First-principles data

Q: What does DFT (PBEsol) give for a neutral cadmium vacancy (V$_{\mathrm{Cd}}$) (site 5 of 6) in Cd$_{3}$STe$_{2}$ [P3m1, no. 156] (48-atom supercell, referenced to the pure elements) (remark: doubtful)?
A: The defect formation energy is 2.2 eV.

Task: estimate the hybrid DFT (HSE06) result for a neutral calcium interstitial (Ca$_{\mathrm{i}}$) in CaLa$_{3}$Te$_{4}$ [Cmmm, no. 65] (32-atom supercell, referenced to the pure elements) (remark: doubtful: it includes the strain energy of another functional's geometry).
Answer: defect formation energy 3.0 eV